Computed values

TiFeBe4 [P63mc] by r²SCAN => energy of formation -0.29 eV per atom
Ni9Ge [P4/mmm] by PBEsol (remark: the magnetic order is undecided) => net moment 0.43 μB per atom
CaZnUO5 [P21/m] by r²SCAN => density 7.05 g/cm³, energy above competing phases 52 meV/atom, cohesive energy 5.87 eV/atom
Zn2ZrTiTe6 [C2/m] by r2SCAN+rVV10 => energy of formation -0.66 eV per atom
Fe2Ga2Te5 [C2] by r2SCAN+rVV10 => largest atomic moment 3.31 μB, magnetisation 0.00 T, lead of parallel spins over the best other order -116 meV per magnetic atom
LiSr8Ti4Os3O24 [Pm-3m] by r2SCAN+U => density 6.37 g/cm³, states at Fermi level 0.053 per eV per atom
Ca2LuY2Co5C5 [Pmmm] by r2SCAN+DMFT at 600 K with a fixed double counting => magnetic ions' share of the states at the poorer edge of the gap by DMFT, taken as 0 if there is no gap or a wide band sets it 0.00 %
Fe2Al9 [P21/c], (110) surface plane by r²SCAN => surface energy 1.31 J/m²